In3AlP2As2 (space group Amm2), Sn substituting for In (site 2 of 2), 1 in 12 / PET-MAD-S 1.6 (machine-learned potential) / substitution energy E<sub>sub</sub> 0.60 eV
ScZr8 (space group P6/mmm) / PET-MAD-S 1.6 (machine-learned potential) / elastic constant C<sub>44</sub> 35.88 GPa / Hill-averaged Poisson ratio 0.248 / longitudinal wave velocity of the polycrystalline aggregate 4.972 km/s / polycrystalline transverse sound velocity 2.879 km/s / elastic Debye temperature θ<sub>D</sub> 333.2 K